DFT results

DFT (r2SCAN) predicts that the point defect F_i in monoclinic hafnia (total magnetization (μB): 1 for q = 0, 0 for q = -1, metastable minimum for q = 0) (remark: the host also self-traps holes; such energies were too low in their lab check) has a vertical photoionization energy (hole release from charge 0) of 2.08 eV.

DFT (r2SCAN) gives the point defect Fe_i in α-quartz silicon dioxide (total magnetization (μB): 3 for q = +1, 4 for q = 0, metastable minimum for q = +1) (remark: the spin is unsure; such energies were too low in their lab check) a vertical photoionization energy (electron release from charge 0) of 4.49 eV and a vertical emission energy if radiative (hole capture at charge 0) of 2.11 eV.

DD-r2SCAN predicts that the point defect Rh_Zr in baddeleyite (zirconium dioxide) (total magnetization (μB): 1 for q = -4, 0 for q = -5, metastable minimum for q = -4) (remark: one charge is never the lowest (negative U); it has rearranged away from the named sites; a lower electronic state was found; such values missed their lab check) has a vertical photoionization energy (electron release from charge -5) of 2.12 eV.

DFT (r2SCAN) gives the point defect H_i in ordered Hf0.5Zr0.5O2 (Pc, #7) (N↑ − N↓ equivalent to 0 μB at q = +1 and 1 μB at q = 0) (remark: one charge is never the lowest (negative U); such energies were too low in their lab check) a vertical photoionization energy (electron release from charge 0) of 1.24 eV.

DFT (r2SCAN) gives the point defect O_i in α-aluminum oxide (N↑ − N↓ equivalent to 0 μB at q = 0 and 1 μB at q = -1) (remark: one charge is never the lowest (negative U); such energies were too low in their lab check) a vertical photoionization energy (electron release from charge -1) of 6.12 eV and a vertical emission energy if radiative (hole capture at charge -1) of 1.03 eV.

HISS predicts that a nearest-neighbor Sn_Ga–Va_O pair in IGZO (InGaZnO4) (P2/m, #10) (cation-ordered model, O sublattice site surrounded by 1 Ga + 3 In at 2.15 Å on average, spin moment 0 μB at charge +3 and 1 μB at charge +2, higher-energy local minimum at charge +2) (remark: one charge is never the lowest (negative U); the pair isn't bound at some charges; such values missed their lab check) has a vertical photoionization energy (electron release from charge +2) of 3.44 eV and a vertical emission energy if radiative (hole capture at charge +2) of 0.61 eV.

hybrid DFT (HSE06) predicts that a nearest-neighbor Va_O–H_i pair in zincite (zinc(II) oxide) (total magnetization (μB): 0 for q = +3, 1 for q = +2, metastable minimum for q = +3) (remark: one charge is never the lowest (negative U); the pair isn't bound at some charges; such energies were too low in their lab check) has a vertical photoionization energy (electron release from charge +2) of 2.51 eV.

HISS predicts that In on Si's site next to a vacancy of Si in diamond cubic Si (Fd-3m) (net spin 2 μB at charge -1 and 1 μB at charge -2) (remark: it has rearranged away from the named sites; the spin is unsure; such values missed their lab check) has a vertical photoionization energy (electron release from charge -2) of 0.11 eV and a vertical emission energy if radiative (hole capture at charge -2) of 1.31 eV.

DD-r2SCAN gives the point defect Sb_Ga in wurtzite gallium(III) nitride (P6_3mc, #186) (N↑ − N↓ equivalent to 0 μB at q = +2 and 1 μB at q = +1) (remark: such values missed their lab check) a vertical photoionization energy (electron release from charge +1) of 1.82 eV and a vertical emission energy if radiative (hole capture at charge +1) of 1.87 eV.

DFT (r2SCAN) predicts that O on N's site in BN (F-43m) (net spin 0 μB at charge +1 and 1 μB at charge 0) (remark: one charge is never the lowest (negative U); such energies were too low in their lab check) has a vertical photoionization energy (electron release from charge 0) of 1.19 eV and a vertical emission energy if radiative (hole capture at charge 0) of 3.80 eV.

DD-r2SCAN gives Ge on Si's site in beta-Si3N4 (P63/m) (net spin 1 μB at charge -1 and 0 μB at charge -2) (remark: one charge is never the lowest (negative U); it has rearranged away from the named sites; such values missed their lab check) a vertical photoionization energy (electron release from charge -2) of 4.31 eV and a vertical emission energy if radiative (hole capture at charge -2) of 2.64 eV.

DD-r2SCAN gives the point defect N_i in beta-gallium(III) oxide (N↑ − N↓ equivalent to 1 μB at q = +4 and 0 μB at q = +3) (remark: the same atoms are lower as another defect; the host also self-traps holes; such values missed their lab check) a vertical photoionization energy (hole release from charge +4) of 3.33 eV.

DD-r2SCAN gives the point defect C_i in 4H-silicon carbide (total magnetization (μB): 2 for q = 0, 1 for q = -1, metastable minimum for q = 0) (remark: such values missed their lab check) a vertical photoionization energy (electron release from charge -1) of 1.95 eV and a vertical emission energy if radiative (hole capture at charge -1) of 1.55 eV.